formula & symmetry & system & theory & surface energy [J/m²] \\
\hline
monoclinic C$_8$H$_{16}$FeN$_4$Na$_2$O$_4$S$_2$(100) slab & P2$_1$/c & terminated by half a layer of Na, with 2 H beneath & r2SCAN+rVV10 & 0.27 \\
rhombohedral SnGeTe$_2$(10$\bar{1}$1) slab & R$\bar{3}$m & terminated by half a layer of Ge, with Te beneath & r2SCAN+rVV10 & 0.38 \\
MgSe2 & Pnnm & (101) surface, ending in Se over Mg & DFT (r2SCAN) & 0.34 \\
B27 CuY(100) slab & - & Y-terminated, with Cu beneath & DFT (r2SCAN) & 1.31 \\
tetragonal IrAl$_2$O$_6$(100) slab & P4$_2$/mnm & terminated by 3 O, with Al$_2$Ir beneath & DFT (r2SCAN) & 1.72 \\
rhombohedral Ni$_3$Gd(0001) slab & R$\bar{3}$m & terminated by half a layer of Ni, with Gd beneath & DFT (r2SCAN) & 1.55 \\
monoclinic TaTi$_5$O$_{12}$(010) slab & C2/m & terminated by 3 O, with Ti$_5$TaO$_6$ beneath & DFT (r2SCAN) & 0.63 \\
cubic perovskite HgCsF$_3$(110) slab & - & terminated by half a layer of F, with CsHgF beneath & DFT (r2SCAN) & 0.34 \\
orthorhombic Cs$_2$Te$_2$(110) slab & Pbam & Cs-terminated, with Te beneath & r2SCAN+rVV10 & 0.30 \\
cubic TaTi$_3$N$_4$(110) slab & Pm$\bar{3}$m & terminated by half a layer of Ti$_2$N$_2$, with TiTaN$_2$ beneath & DFT (r2SCAN) & 2.22 \\
SrFe2P2 & I4/mmm & (101) surface, ending in P over Fe & DFT (r2SCAN) & 1.17 \\
LaNi & Cmcm & (110) surface, ending in La over Ni & DFT (r2SCAN) & 1.07 \\
NiGa5 & I4/mcm & (101) surface, ending in half a plane of Ga over Ga, Ni, Ga, 3 Ga and Ga & DFT (r2SCAN) & 0.89 \\
monoclinic C$_4$H$_{16}$I$_4$N$_2$O$_2$Pb(001) slab & P2$_1$/c & H-terminated, with HI beneath & r2SCAN+rVV10 & 0.19 \\
orthorhombic NbS$_8$P$_2$(111) slab & Cmce & S-terminated, with 2 S beneath & r2SCAN+rVV10 & 0.18 \\
Nd2Ni2Al & Immm & (101) surface, ending in half a plane of Al over Nd & DFT (r2SCAN) & 1.36 \\